{"compound": "Q³ α-cristobalite SiO2(101) surface (4.9 SiOH nm⁻²)", "system": "band of the Hf-O stretch of O bonded to Hf and O (mixed with the bend of OH bonded to Hf and Si; 2 modes per cell) at the reacting site after the step O-HfCl3* + H2O2 → O-HfCl2(OOH)* + HCl (earlier: HfCl4 binds at O-H and loses Cl as HCl), 1.6 nm² per periodic cell", "method": "rev-vdW-DF2", "remark": "not checked against measurements; the product may have lower forms; less sure, as it couples to atoms that were held", "per-cell infrared absorption intensity for light polarized normal to the surface [km/mol]": 2.5}
{"compound": "sapphire (alumina)", "system": "Y–O complex (Y_{Al}–O_{i}), charge +1, spin 1/2, about C1 symmetry, nucleus: Y with 10 O at 2.02 to 3.05 Å, part of the defect, 2.45 Å from the atom with the most spin", "method": "HSE06 hybrid DFT", "remark": "the isotropic part lacks core polarization", "isotropic hyperfine constant a of yttrium-89 [MHz]": 5.41, "anisotropic ⁸⁹Y hyperfine parameter b (A∥ = a + 2b) [MHz]": 0.25}
{"compound": "reaction Hf(CH3O)(MeCp)2(CH3)* → Hf(MeCp)2(CH3)* + CH3O* on Si-terminated HfSi(210) (axes b < c < a)", "method": "optB88-vdW//rev-vdW-DF2", "remark": "this method puts whole depositions too far uphill", "energy of reaction with all species adsorbed separately [eV]": 0.05}
{"compound": "bare TiN(100)", "system": "ordered monolayer of the thiol C11H25NS (R-SH → RS* + ½ H2, R = 11-aminoundecyl), 3.74 molecules per nm², 1 per cell", "method": "rev-vdW-DF2", "remark": "this kind of calculation missed its lab check; such tilts were far too large", "tail tilt angle θ from the surface normal [°]": 54}
{"compound": "amorphous In-Ga-Zn-O (In:Ga:Zn = 5:1:6)", "system": "H on metal at an O vacancy holding one H (charge +1)", "method": "HSE06 on r2SCAN geometries", "remark": "such values missed their lab check, which had only other elements; a learned potential made the glass; some sites include a lasting rearrangement of the glass", "average absolute quadrupolar coupling constant C_Q of H-2, 6 sites bonded to 1 In and 1 Zn [MHz]": 0.049}
{"compound": "W diffusion along the coincidence interface of Ru(0001) with N-terminated wurtzite AlN(000-1)", "system": "domain-matched at 4:3 surface unit cells, 30° twist, AlN carrying strains of 0.5% and 0.5%", "method": "GGA-PBEsol", "remark": "the same calculation in r2SCAN missed its lab check; an idealized interface", "substitutional W energy relative to the most stable W site there [eV]": 0.00, "energy of the W–vacancy complex on Ru sites above the most stable W configuration there [eV]": 1.12}
{"compound": "Ru", "space_group": "P63/mmc", "system": "adsorbed atomic Si on the (0001) surface, unreconstructed, with the A step (close-packed, with a square microfacet), on the vicinal (01-19) surface with terraces 10.5 Å wide on average, between A and B steps in turn, one Si per 8.1 Å of step", "method": "RPBE on rescaled PBEsol geometries", "remark": "the same calculation in r2SCAN+rVV10 missed its lab check", "step binding energy (most stable step site vs. most stable terrace site, positive if the step is favored) [eV]": 1.05, "change in step energy per unit length on moving Si from the terrace to the step [meV/Å]": -128, "base-10 logarithm of the occupation of the most favourable step site relative to the most favourable terrace site (dilute Boltzmann approximation, 25 °C)": 17.7, "base-10 logarithm of the occupation of the most favourable step site relative to the most favourable terrace site (dilute Boltzmann approximation, 200 °C)": 11.1, "base-10 logarithm of the occupation of the most favourable step site relative to the most favourable terrace site (dilute Boltzmann approximation, 400 °C)": 7.8}
{"compound": "Ge(100)-(2×1) with the dangling bond of each dimer atom saturated by H", "system": "band of the N-C stretch of CH2 bonded to C and N (mixed with the N-C stretch of CH3 bonded to N; the lower in wavenumber of 2 such; one mode per cell) at the reacting site after the step Ge-H* + Hf(NEtMe)4 → Ge-Hf(NEtMe)3* + HNEtMe, 1.3 nm² per periodic cell", "method": "rev-vdW-DF2", "remark": "the product may have lower forms", "band position (harmonic approximation) [cm⁻¹]": 1147}
{"compound": "interstitial Au in amorphous Al2O3", "system": "averaged over the lowest-energy site in each cell", "method": "r2SCAN+rVV10 on r2SCAN geometries", "remark": "not checked against measurements; a learned potential made the glass", "ε(+3/+1) − Ev [eV]": 0.16, "ε(+1/-1) − Ev [eV]": 2.25}
{"compound": "fluorinated m-ZrO2(-111), F areal density 18.0 × 10¹⁴ cm⁻²", "system": "reaction Zr* + F* + HNMe2(g) → Zr(NMe2)* + HF(g) at a top Zr atom (originally bonded to 6 F; already out on the surface, 6.4 Å from its lattice site), on a reconstructed surface, cell area 1.33 nm²", "method": "rev-vdW-DF2//r2SCAN+rVV10", "remark": "not checked against measurements; includes a rearrangement of the surface; the surface has many rebuilt forms, and lower ones may exist; the surface is metastable, as it has a lower form", "ΔE_uptake of the ligand [eV]": 0.82}
{"compound": "C", "space_group": "Fd-3m", "system": "Hf on C's site, in its lowest form at each charge", "method": "HSE06 hybrid DFT", "lowest principal value of the defect elastic dipole, q = -1, Fermi energy at the valence-band maximum (expansion positive) [eV]": 44.3, "intermediate principal value of the force dipole tensor (elastic dipole, positive for dilation of the crystal) in the -1 charge state, EF at the valence band top [eV]": 44.3, "most positive principal value of the elastic dipole tensor for charge state -1, Fermi level pinned at the VBM (positive for an expansive defect) [eV]": 55.4}
{"compound": "an adlayer of acac on Ir(100)", "system": "1.86 nm² cell, acac: acetylacetonate", "method": "r2SCAN+rVV10//rev-vdW-DF2", "remark": "not checked against measurements", "mean formation energy per adsorbate at 0.5 per nm², referenced to CH4(g), H2O(g) and H2(g) [eV]": 3.87, "mean formation energy per adsorbate at 1.1 per nm², referenced to CH4(g), H2O(g) and H2(g) [eV]": 3.80, "mean formation energy per adsorbate at 1.6 per nm², referenced to CH4(g), H2O(g) and H2(g) [eV]": 3.80, "mean formation energy per adsorbate at 2.1 per nm², referenced to CH4(g), H2O(g) and H2(g) [eV]": 4.00, "mean formation energy per adsorbate at 2.7 per nm², referenced to CH4(g), H2O(g) and H2(g) [eV]": 4.09, "mean formation energy per adsorbate at 3.2 per nm², referenced to CH4(g), H2O(g) and H2(g) [eV]": 4.46}
{"compound": "IrO2", "space_group": "P42/mnm", "system": "K on Ir's site", "method": "optB86b-vdW on r2SCAN geometries", "remark": "not checked against measurements", "K impurity formation energy, referenced to bulk K and bulk Ir [eV]": 2.27}
{"compound": "reaction NiCp(NO)* → Ni(cyclo[CCHCHCHCH])(NO)* + H* on Si-terminated NiSi2(111) precovered with 15.6 Ni per nm²", "system": "slab cell with a surface area of 1.15 nm²", "method": "harmonic transition-state theory on RPBE//rev-vdW-DF2", "remark": "may be too fast, as any rise to the separated fragments isn't counted", "200 °C forward rate constant, log10(k/s⁻¹)": 6.1, "300 °C forward rate constant, log10(k/s⁻¹)": 7.4, "400 °C forward rate constant, log10(k/s⁻¹)": 8.3, "base-10 logarithm of the reactive sticking coefficient at 300 °C": -2.2}
{"compound": "cleavage of adsorbed cyclo[CH(SiCl)CHCHCHCH] into adsorbed cyclopentadienyl and adsorbed SiCl on the mixed Si/Ti-terminated Ti5Si3(0001) surface", "method": "harmonic transition-state theory on optB88-vdW//rev-vdW-DF2", "remark": "the same calculation in rev-vdW-DF2 missed its lab check on barriers; the program warned about an electronic state; only an estimate, as no saddle converged", "200 °C forward rate constant, log10(k/s⁻¹)": 13.0, "300 °C forward rate constant, log10(k/s⁻¹)": 13.1, "400 °C forward rate constant, log10(k/s⁻¹)": 13.1, "log10 of the site-normalized backward rate constant in s⁻¹ at unit coverages, 300 °C": 3.3}
{"compound": "glassy Ga2O3", "system": "O atom (neighbours Ga at 1.85 Å (which has 5 O), Ga at 1.87 Å (4 O), Ga at 1.95 Å (5 O); 2.57 Å from the defect) at an O vacancy holding one H (charge -1; as H on metal; the missing O was bonded to 3 Ga; nearest metals Ga at 1.7 Å, Ga at 1.7 Å, Ga at 2.0 Å, Ga at 3.3 Å and Ga at 3.3 Å)", "method": "r2SCAN meta-GGA", "remark": "such values missed their lab check; a learned potential made the glass; metals trap two of the electrons", "¹⁷O C_Q [MHz]": 4.75, "asymmetry ηQ of the quadrupole coupling tensor": 0.58}
{"compound": "the aqueous reaction HCl + Ge(OH)2(GeH3)(OGeH3) → GeH3(OH) + GeCl(OH)2(GeH3)", "system": "undissociated molecules at 1 mol/L in pure water, no explicit solvent", "method": "ωB97M-V/SMD//B3LYP-D4", "remark": "checked against only a few measurements", "ΔG_rxn at 25 °C [kJ/mol]": -40.4, "ΔE_rxn (electronic) [kJ/mol]": -41.4}
{"compound": "interstitial Ag near the a-Al2O3/a-InGaZn4O7 interface", "system": "0.1 Å into the amorphous InGaZn4O7 from interface 1, bonded to 4 O at charge +3, bonded to 4 O + 1 Zn at charge +1, Fermi level at the VBM of amorphous InGaZn4O7, against fcc Ag", "method": "r2SCAN meta-GGA", "remark": "one site in one model; not converged with the cell's size; its depth differs with its charge; not checked against measurements", "formation energy, charge state +3 [eV]": 0.35, "formation energy, charge state +2 [eV]": 0.17}
{"compound": "amorphous HfO2 with a surface OH density of 6.7 nm⁻²", "system": "Al atom (in AlCl2; bonded to 2 Cl, and to 2 O of the surface) of the adsorbed product of the step O-H* + AlCl3 → O-AlCl2* + HCl, adsorbed at an areal density of 0.84/nm²", "method": "PBEsol ΔSCF on r2SCAN+rVV10 geometries", "remark": "not checked against measurements; one small patch, and a learned potential made the glass; the product may have lower forms", "XPS chemical shift of Al 2p3/2 vs. Al bonded to 3 Cl in AlCl3(g) [eV]": -3.84}
{"compound": "amorphous In-Ga-Zn-O (In:Ga:Zn = 1:1:4)", "system": "O atom (bonded to 1 Ga and 2 Zn; 2.89 Å from the defect) at an O vacancy holding two H (charge +2; as one H on metal and a hydroxyl; the missing O was bonded to 1 In, 1 Ga and 2 Zn; nearest metals Ga at 1.9 Å, Zn at 2.0 Å, In at 2.6 Å, Ga at 3.3 Å and Zn at 3.5 Å)", "method": "HSE06 on r2SCAN geometries", "remark": "such values missed their lab check; a learned potential made the glass; the structure isn't a minimum in HSE06", "¹⁷O C_Q [MHz]": 5.93}
{"compound": "otherwise H-passivated Ge(001)-2×1 surface", "system": "reaction I* + H* → HI(g) (recombinative desorption) at facing atoms of two dimer rows (Ge-I and Sn-H), in-plane supercell area 2.56 nm²", "method": "RPBE//r2SCAN+rVV10", "remark": "not checked against measurements; its electronic state is in doubt", "overall reaction energy, products separated [eV]": 1.80, "desorption energy of the gas-phase product [eV]": -0.07}
{"compound": "W (tungsten)", "space_group": "Im-3m, cubic", "system": "solute element Ru at the (110)-oriented free surface, substitutional Ru on a step-edge W site of unreconstructed vicinal (5 4 -1), 11.6 Å wide terraces, one Ru every 8.2 Å along the [1-11] step direction", "method": "GGA-PBEsol", "magnetic moment on the Ru atom [Bohr magnetons]": 0.0}
{"compound": "amorphous In-Zn oxide (In:Zn = 1:2)", "system": "In atom (bonded to 5 O; 3.31 Å from the defect) at interstitial H (charge -1; as a hydroxyl; nearest metals In at 2.5 Å, In at 2.6 Å, In at 2.8 Å, In at 2.9 Å and In at 3.3 Å)", "method": "r2SCAN meta-GGA", "remark": "not checked against measurements; a learned potential made the glass; metals trap two of the electrons, and in HSE06 such forms are almost never as stable as charge +1; includes a lasting rearrangement of the glass; without the cell's charged background, about 0.2 eV higher per unit of positive charge; with the core hole its sign may differ", "In 1s binding energy shift in the initial-state approximation, relative to the In mean in the pristine film [eV]": 0.22, "defect-induced initial-state shift in the In 1s binding energy of the same atom [eV]": 0.13}
{"compound": "cross-layer V_Se–Te_Se complex in freestanding single-layer 2H-WSe2", "method": "r2SCAN+rVV10", "remark": "not checked against measurements", "pairing energy (energy cost of separating the pair) for neutral pair from neutral constituents [eV]": -0.08}
{"compound": "wurtzite ZnO with Li on 25% of the cation sites and Ga on 25% of the cation sites", "system": "stress-free, one quasi-random Zn24Li12Ga12O48 cell, lowest unconstrained path found for polarization reversal in 48 formula units", "method": "HSE06 on r2SCAN+rVV10 geometries", "remark": "not checked against measurements", "polarization reversal barrier [meV per formula unit]": 36.9}
{"compound": "a shorted capacitor of wurtzite Al0.67Sc0.33N (0001) on Ti-ended TiN(111) and under W(110)", "system": "8 cation planes thick, ordered alloy with zigzag chains of the rarer cation, rock-salt TiN and bcc W strained to fit the film, abrupt single-domain model, polarized away from the top interface, at the interface that the polarization points toward", "method": "r2SCAN+rVV10", "remark": "not checked against measurements; the bottom electrode is strained by up to 5.6%", "density of atomic contacts across the interface between film-side Sc and electrode-side Ti [per nm²]": 25.3, "minimum Sc(film)–Ti(electrode) interatomic distance d_min [Å]": 2.78, "mean separation of film Sc and electrode Ti atoms in contact across the interface [Å]": 3.69, "density of atomic contacts across the interface between film-side Al and electrode-side Ti [per nm²]": 21.7, "minimum Al(film)–Ti(electrode) interatomic distance d_min [Å]": 3.00, "mean separation of film Al and electrode Ti atoms in contact across the interface [Å]": 3.02}
{"compound": "missing O atom near the interface of a HfO2 film on Si(001)", "system": "6.5 Å into the amorphous HfO2 from interface 1, the upper (001) face of Si against HfO2, total charge +1, reaction: H in the O vacancy → the vacancy + H on a nearby anion", "method": "r2SCAN + transition-state theory with a kT/h prefactor", "remark": "one path at one site in one model; not checked against measurements", "log10(kf/s⁻¹) with zero-point energy correction at 125 °C": -17.3, "log10(kf/s⁻¹) with zero-point energy correction at 400 °C": -4.8}
{"compound": "a-GaZnO (Ga:Zn = 1:5)", "system": "H atom (of a hydroxyl; nearest O at 1.017 and 1.50 Å; its O has Zn at 2.02 Å (which has 4 O), Zn at 2.06 Å (4 O), Zn at 2.07 Å (2 O)) at interstitial H (charge -1; as a hydroxyl; nearest metals Zn at 2.5 Å, Zn at 2.5 Å, Zn at 2.6 Å, Zn at 2.6 Å and Zn at 2.9 Å)", "method": "LAK on r2SCAN geometries", "remark": "such values missed their lab check, which had only other elements; a learned potential made the glass; it may ionize in a larger cell; metals trap two of the electrons, and in HSE06 such forms are almost never as stable as charge +1; includes a lasting rearrangement of the glass", "C_Q(²H) [MHz]": 0.152, "asymmetry ηQ of the quadrupole coupling tensor": 0.05}
{"compound": "diffusion of the pair of substitutional C and a vacancy on Si sites along the coincidence interface of tetragonal MoSi2(110) with Ta-terminated WC-type TaN(0001)", "system": "domain-matched at 4:9 surface unit cells, 0.1° twist, TaN carrying strains of 2.8% and 2.5%", "method": "GGA-PBEsol", "remark": "the same calculation in r2SCAN missed its lab check; an idealized interface", "ΔEm ([-111]) [eV]": 2.64, "migration energy barrier for the in-plane direction perpendicular to [-111] [eV]": 2.64, "minimum migration barrier over directions, relative to the bulk value [eV]": 1.09}
{"compound": "hydroxylated anatase TiO2(001) slab with 4.7 terminally bound OH per nm² of surface", "system": "Cl atom (in Cl3Si; bonded to Si; one of 3 alike) of the adsorbed product of the step O-H* + SiCl4 → O-SiCl3* + HCl, adsorbed at an areal density of 0.78/nm²", "method": "PBEsol ΔSCF on r2SCAN+rVV10 geometries", "remark": "its lab check passed, but had no case like this; the real surface's full reconstruction is left out; the product may have lower forms", "binding energy Eb of the chlorine 2p3/2 level with respect to the vacuum level of the surface without adsorbates (calibrated to one measured line) [eV]": 205.54}
{"compound": "initially bare rutile SnO2(110), after adsorbing 1.6 H per nm²", "system": "1.29 nm² cell", "method": "r2SCAN+rVV10", "remark": "electrons probably enter the slab's conduction band, so it's sensitive to the cell and method; sensitive to the slab's thickness", "⟨q_Bader⟩, added H, CN_O = 1 [e]": 0.61, "mean H-O bond distance for added H coordinated to 1 O [Å]": 0.962}
{"compound": "amorphous In-Ga-Zn-O (In:Ga:Zn = 4:1:1)", "system": "In atom (bonded to 5 O; 2.48 Å from the defect) at interstitial H (charge -1; as H on metal; nearest metals Ga at 1.6 Å, Zn at 1.8 Å, In at 2.5 Å, Zn at 2.7 Å and Ga at 3.1 Å)", "method": "LAK on r2SCAN geometries", "remark": "such values missed their lab check, which had only other elements; a learned potential made the glass; usually not the lowest form at this charge; includes a lasting rearrangement of the glass; the sign means little, as η is near 1", "¹¹⁵In NQCC (C_Q) [MHz]": 232}